Calculated properties

V4Fe3Ru (space group P4/mmm) by r2SCAN -> average Bader charge of V 0.88 e, average Bader charge of Fe -0.67 e, average Bader charge of Ru -1.50 e
Pa2O4F (space group R-3m) by HSE06 -> theoretical band gap in one spin channel 5.55 eV
La2RhPdP2 (space group P-6m2) by r2SCAN -> 4d orbital population per Pd atom (occupied states) 9.2, mean energy of the filled palladium 4d states measured from the Fermi level -3.45 eV, 3p orbital population per P atom (occupied states) 3.8, mean energy of the filled phosphorus 3p states measured from the Fermi level -3.21 eV
CsTlTeSe3 (space group Cmcm) by r2SCAN+rVV10 -> volume per atom 37.8 Å³/atom